Simulation summary

rev-vdW-DF2 run on Zn(C2H5) adsorbed on Ru(0001) already carrying 11.8 O adatoms per square nanometre, surface cell area 1.02 nm² finished: nearest-neighbour Zn_ads–Ru_surf distance = 2.70 Å, length of the Zn–C bond in the adsorbed state = 1.95 Å, length of the C–H bond in the adsorbed state = 1.10 Å, d_C–C of the adsorbed species = 1.53 Å
HSE06 ΔSCF on r²SCAN geometries run on α-quartz SiO2 (P3221), As on Si's site next to interstitial H, charge 0, atom: As with 3 O at 1.77 to 1.79 Å, part of the defect (remark: such values missed their lab check) finished: As 3d core-level shift with respect to As_Si in the +1 charge state = -3.11 eV
HSE06 on r²SCAN geometries run on amorphous In-Zn oxide (In:Zn = 1:5), Zn atom (bonded to 4 O; 2.59 Å from the defect) (the higher in coupling of 2 such) at interstitial H (charge -1; as a hydroxyl; nearest metals Zn at 2.3 Å, Zn at 2.3 Å, In at 2.5 Å, Zn at 2.6 Å and Zn at 2.6 Å) (remark: such values missed their lab check; a learned potential made the glass; it may ionize in a larger cell; metals trap two of the electrons, and in HSE06 such forms are almost never as stable as charge +1; includes a lasting rearrangement of the glass) finished: ⁶⁷Zn C_Q = 30.0 MHz
transition-state theory on HSE06-D3(BJ)//r²SCAN+rVV10 run on Si(100)-(2×1), with one Br on each dimer atom, etch step (*Si)2SiBr2 → the surface without it + SiBr2(g) (SiBr2 leaving; once the site has reacted with 1 HBr), 1.18 nm² cell (remark: r2SCAN+rVV10 missed its lab check on barriers; includes the strain of a crowded layer; the products lie above the transition state) finished: log10(k [s⁻¹]) of the activated step at 25 °C = -18.7, log10(k [s⁻¹]) of the activated step at 250 °C = -4.6, log10(k [s⁻¹]) of the activated step at 600 °C = 2.9
optB88-vdW//r²SCAN+rVV10 run on amorphous Si3N4, surface groups: 4.3 NH2/nm² + 4.3 NH/nm², ZrCl4 adsorbed, 1.16 nm² supercell (remark: not checked against measurements; one patch of a glass that a learned potential made; the slab has a lower form) finished: molecular ΔE_ads (negative for binding) = -2.04 eV
HSE06 ΔSCF run on a-HfO2 on a-InGaZn4O7, Zn atom (bonded to 4 O at 1.97 to 2.01 Å; 0.3 Å into the amorphous HfO2 from the interface) in a stack (remark: atoms' shifts narrowly missed their lab check; one small model of the interface; includes this model's interface dipole) finished: zinc 2p binding energy minus its average over the interior of the amorphous InGaZn4O7 layer = -0.25 eV
HSE06 on r²SCAN+rVV10 geometries run on w-GaN:(Be,O) with Be substituting 8.33% of cations and O substituting 8.33% of anions, zero external stress, single Ga44Be4N44O4 SQS cell, concerted ferroelectric switching via layered hexagonal geometry finished: calculated energy band gap (at the transition state) = 2.87 eV
a mean-field microkinetic model on RPBE//rev-vdW-DF2 (worse than guessing on published processes) run on thermal ALD of Al3Sc on Al/Sc-terminated Al3Sc(111) from Sc(MeCp)3, then AlCl3, then H2, doses: 10 Pa for 2 s then 100 Pa for 10 s then 100 Pa for 10 s, with 5 s purges (remark: this model missed its lab check; growth from the precursor alone may be false; the precursor already loosens a ligand as it lands; the model has no sink for the precursor's carbon, so any that stays limits growth; saturation is unsure, as dense layers rebuild the surface; no growth of Al3Sc; that may be false, as this functional puts deposition too far uphill) finished: net Al gain per ALD cycle at a substrate temperature of 200 °C = -0.28 atoms/nm², net Sc gain per ALD cycle at a substrate temperature of 200 °C = -0.092 atoms/nm²
HSE06-D3(BJ) on r²SCAN+rVV10 geometries run on one NH3 molecule on free-standing graphene with a six-atom hole (one ring) (remark: r2SCAN+rVV10 missed its lab check on the few such cases measured; the molecule can also react with the sheet) finished: physisorption energy E_phys (negative if exothermic) = -0.190 eV
optB88-vdW//rev-vdW-DF2 run on Mo(110) surface reaction step MoO2F2(s) + AlH3(s) → AlH3F(s) + MoO2F(s), with (s) denoting an adsorbed surface species (remark: the same calculation in rev-vdW-DF2 missed its lab check; a much lower path may exist; DFT didn't follow the whole path; a reactant or product has no intact minimum) finished: activation barrier from reactants adsorbed at infinite separation = 1.24 eV
scalar-relativistic r²SCAN run on an isolated pair of neutral Pd and Hg atoms, lowest electronic state found, spin-unrestricted finished: expectation value of the S² operator with the atoms 1.5 Å apart = 0.00, expectation value of the S² operator with the atoms 1.6 Å apart = 0.00, expectation value of the S² operator with the atoms 1.8 Å apart = 0.00, expectation value of the S² operator with the atoms 2 Å apart = 0.00, expectation value of the S² operator with the atoms 2.2 Å apart = 0.00, expectation value of the S² operator with the atoms 2.4 Å apart = 0.00
r²SCAN with semicore states run on amorphous InGaZnO4, O atom (bonded to 1 In, 1 Ga and 1 Zn at 1.85 to 2.07 Å), defect-free, melt-quenched sample 4 (remark: such values missed their lab check; a learned potential made the glass) finished: electric quadrupole coupling constant C_Q of the O-17 nucleus = -4.01 MHz
LAK on r²SCAN geometries run on In2O3 (Ia-3) with Ge on 3.12% of the In sites (9.5×10²⁰ cm⁻³), periodic array of neutral dopants, site beside 6 O, at the undoped r2SCAN lattice, site symmetry -3, no spin-orbit coupling (remark: not checked against measurements; another form is close in energy, and other methods may prefer it) finished: shift of the valence band maximum on doping, referenced to the host atomic cores = -0.012 eV, unfolded spectral weight of the valence band maximum = 92 %, proportion of the VBM wavefunction residing on Ge = 0.0 %, conduction-band shift ΔE_c relative to the undoped crystal, aligned at the host cores = -0.108 eV, remaining spectral weight at the bottom of the conduction band = 98 %, Ge contribution to the conduction band minimum = 2.3 %
HSE06 on r²SCAN geometries run on amorphous oxide of In and Zn in the atomic ratio 1:1, O atom (bonded to 2 In and 2 Zn; 3.06 Å from the defect) at an O vacancy (charge 0; the missing O was bonded to 3 In; nearest metals In at 1.8 Å, In at 1.9 Å, In at 2.7 Å, Zn at 3.0 Å and Zn at 3.3 Å) (remark: such values missed their lab check; a learned potential made the glass) finished: electric quadrupole coupling constant C_Q of the O-17 nucleus = 3.11 MHz
RPBE run on F in an interstitial site at the commensurate B20 CoSi(001)/TiN(111) interface with N termination on the TiN side, solute coverage 1 atom per 1.15 nm², 6:15 coincidence cell, 0° rotation, TiN strained 1.5% and -2.4% (remark: the same calculation in r2SCAN missed its lab check; an idealized interface, with no sites tried inside the TiN; the host has moments that may be an artifact; the interface was relaxed in a higher electronic state) finished: Rice-Wang strengthening energy per solute atom (positive = strengthening, negative = embrittling), solute remaining on the TiN surface = -3.52 eV
DFT-r2SCAN run on a-InGaZnO (In:Ga:Zn = 10:1:1), In atom (bonded to 4 O at 2.04 to 2.17 Å), defect-free, melt-quenched sample 2 (remark: such values missed their lab check, which had only other elements; a learned potential made the glass) finished: C_Q (e²qQ/h) of ¹¹⁵In = 259 MHz, EFG asymmetry parameter η = 0.65